Crystal, Symmetry, observed, Functional, Result
CMoW, P3m1, -, WC, average DOS within approximately ±0.2 eV of the Fermi level 0.470 states/eV per atom; mean Fermi speed 6.505 10⁵ m/s
Co3Pd, C2/m, -, GGA-PBE, average DOS within approximately ±0.2 eV of the Fermi level 1.033 states/eV per atom; mean Fermi speed 2.973 10⁵ m/s; DOS spin polarization near EF -72.41 %; largest on-site spin moment 1.829 μB
PdCd3, Pm-3m, -, LDA (VWN), average DOS within approximately ±0.2 eV of the Fermi level 0.321 states/eV per atom; mean Fermi speed 11.64 10⁵ m/s
face-centered cubic Pt, -, "shear modulus 61.2 GPa (fcc), Young's modulus 172 GPa (293 K), C11 346.7 GPa (cubic, single crystal), C12 250.7 GPa (single crystal, 300 K)", GGA-PBE, average DOS within approximately ±0.2 eV of the Fermi level 1.888 states/eV per atom; mean Fermi speed 4.041 10⁵ m/s; modulus of rigidity (Hill average) 55.80 GPa; Hill Young's modulus EH 155.8 GPa; C11 307.8 GPa; C12 220.1 GPa